Computed values

Ca2MoTeO8 [P2] by r2SCAN meta-GGA -> magnetization M 0.00 μB per atom
Mg3B14C6N8 [P-3] by r2SCANh -> magnetization M 0.00 μB per atom
Ru2Ag2O7 [Fd-3m] by r2SCANh (remark: the magnetic order is undecided) -> magnetization M 0.36 μB per atom
SnY4Na2Se2S6 [C2/m] by r2SCAN meta-GGA -> magnetization M 0.00 μB per atom
DyZnAsO [R-3m] by HSE06 hybrid DFT (remark: 4f moments left out) -> magnetization M 0.00 μB per atom
Ti3N2Cl2 [R-3m] by r2SCAN meta-GGA -> magnetization M 0.00 μB per atom
Al2CaSiO6 [P21/c] by r2SCAN meta-GGA -> magnetization M 0.00 μB per atom
Ca3GeO [R-3m] by HSE06 hybrid DFT -> magnetization M 0.00 μB per atom
TlPd3Fe [Cmmm] by r2SCAN meta-GGA (remark: the magnetic order is undecided) -> magnetization M 0.78 μB per atom
Te6S3O20 [Pmn21] by r2SCAN+D4 -> magnetization M 0.00 μB per atom
V3Cr2Sc3Co4O16 [P21] by r2SCAN meta-GGA -> magnetization M 0.00 μB per atom
Th2Te3Se [P21/m] by r2SCAN+rVV10 -> magnetization M 0.00 μB per atom
Ga2(NH2)F5 [C2] by r2SCAN meta-GGA -> magnetization M 0.00 μB per atom
In2Se5 [P212121] by r2SCAN+D4 -> magnetization M 0.00 μB per atom
MgSn4Se5 [C2/m] by r2SCAN+rVV10 -> magnetization M 0.00 μB per atom
GeWO5 [P2/c] by r2SCAN+U+rVV10 -> magnetization M 0.00 μB per atom
Ir2SnSb [Pmmn] by r2SCAN meta-GGA -> magnetization M 0.00 μB per atom
Zn2CdNi8Si13 [F-43m] by r2SCAN meta-GGA -> magnetization M 0.00 μB per atom
Zr2U3C5 [C2/m] by r2SCAN meta-GGA -> magnetization M 0.00 μB per atom
Al2Zn2Se5 [Cmc21] by r2SCAN meta-GGA -> magnetization M 0.00 μB per atom
Sr39CaLaCu15O64 [P1] by r2SCAN+U -> magnetization M 0.00 μB per atom
Ir2KSb2 [P4/nmm] by r2SCAN+rVV10 -> magnetization M 0.00 μB per atom
RuZn16Si15N32 [P1] by r2SCANh -> magnetization M 0.00 μB per atom
Al2FeWSi2 [Pmma] by r2SCAN meta-GGA -> magnetization M 0.00 μB per atom